First-principles data

Compound  Case  Method  Remark  Ionization potential [eV]
Pb2SSe  sheet, -1.6% biaxial strain in its plane  GGA-PBEsol  doubtful  4.11
Bi2O2ClBr  sheet  HSE  doubtful  8.06
Sb2S3  sheet, -0.8% uniaxial strain along a shortest lattice vector  TPSS  -  5.52
In₃Ga₃Se₄Te₂  freestanding sheet  PBE0@PBE  doubtful  6.28
BiOBr  freestanding sheet  SCAN  -  7.58
HfZrTi₂Se₈  freestanding sheet, in-plane uniaxial ε = -0.5%, ⊥ shortest lattice translation  N12-SX  -  5.59
InSiTe3  sheet, +1.5% biaxial strain in its plane  GGA-PBEsol  -  5.33
TiSn₃Se₈  freestanding sheet, in-plane uniaxial ε = +0.75%, ⊥ shortest lattice translation  r2SCAN+D3(BJ)  -  6.05